Ge3AsP2 (C2/m, No. 12), 2D sheet, 2-layer by MACE-MPA-0+D3(BJ) (machine-learned potential) => energy of cleavage 0.54 J m⁻²
InGaSSe (P3m1, No. 156), 2D sheet, 2-layer by PET-OMAD-S+D3(BJ) (machine-learned potential) => energy of cleavage 0.50 J m⁻²
ordered MoSe1.5Te0.5 (C2/m, No. 12), 2D sheet, thickness 1 layer by optB88-vdW => energy of cleavage 0.41 J m⁻²
Sn3S4Se2 (R3, No. 146), 2D sheet, 2-layer by HSE06+D3 => energy of cleavage 0.22 J m⁻²
BiSbSe3 (Pmn2_1, No. 31), 2D sheet, 3-layer by rVV10 => energy of cleavage 0.53 J m⁻²
AgSeO3 (P2_1/m, No. 11), 2D sheet, 2-layer by r²SCAN+rVV10 => energy of cleavage 0.64 J m⁻²
CoCl3 (R-3, No. 148), 2D sheet, thickness 1 layer by rev-vdW-DF2 => energy of cleavage 0.24 J m⁻²
NiBi2F8 (C2/m, No. 12), 2D sheet, thickness 1 layer by rVV10 (remark: not the ground state) => energy of cleavage 0.36 J m⁻²
PtTe2 (P6_3mc, No. 186), 2D sheet, thickness 1 layer by rVV10 => energy of cleavage 0.53 J m⁻²
Mo2VS3Se3 (Cm), sheet, 1 layer by r²SCAN+D3(BJ) => energy of cleavage 0.47 J m⁻²
HfSSe (C2/m, No. 12), 2D sheet, 2-layer by r²SCAN+D3(BJ) => energy of cleavage 0.34 J m⁻²
Hf2TaS4Se2 (C2/m), sheet, 2 layers by r²SCAN+D3(BJ) => energy of cleavage 0.38 J m⁻²
TiP2O6F2 (P-3, No. 147), 2D sheet, thickness 1 layer by vdW-DF3-opt2 => energy of cleavage 0.21 J m⁻²
Ga2SnI6 (R3), sheet, 2 layers by r²SCAN+D3(BJ) => energy of cleavage 0.17 J m⁻²
CuS2C2O6F6 (P-1), sheet, 2 layers by rVV10 => energy of cleavage 0.18 J m⁻²
ordered In0.75Ga0.25Se (Pm, No. 6), 2D sheet, 2-layer by SevenNet-0+D3(BJ) (machine-learned potential) => energy of cleavage 0.30 J m⁻²